Calculated properties

- Fe2NiAl [P4/mmm]: r²SCAN electrons per atom (filled shells, Fe 3d) 6.7, band centre from the Fermi level (filled shells, Fe 3d) -2.88 eV, electrons per atom (filled shells, Ni 3d) 8.9, band centre from the Fermi level (filled shells, Ni 3d) -2.30 eV, electrons per atom (filled shells, Al 3p) 2.6, band centre from the Fermi level (filled shells, Al 3p) -4.13 eV
- BaCu3 [Pmmn]: r²SCAN electrons per atom (filled shells, Ba 5p) 6.0, band centre from the Fermi level (filled shells, Ba 5p) -14.16 eV, electrons per atom (filled shells, Cu 3d) 9.8, band centre from the Fermi level (filled shells, Cu 3d) -3.03 eV
- Ca4AgSn3 [P4/mmm]: r²SCAN electrons per atom (filled shells, Ag 4d) 9.9, band centre from the Fermi level (filled shells, Ag 4d) -4.92 eV, electrons per atom (filled shells, Sn 5s) 1.7, band centre from the Fermi level (filled shells, Sn 5s) -7.29 eV, electrons per atom (filled shells, Sn 5p) 3.7, band centre from the Fermi level (filled shells, Sn 5p) -2.01 eV
- Fr2HgI4 [P21/m]: r2SCAN+rVV10 electrons per atom (filled shells, Hg 5d) 10, band centre from the valence band top (filled shells, Hg 5d) -6.12 eV, electrons per atom (filled shells, I 5p) 5.6, band centre from the valence band top (filled shells, I 5p) -1.22 eV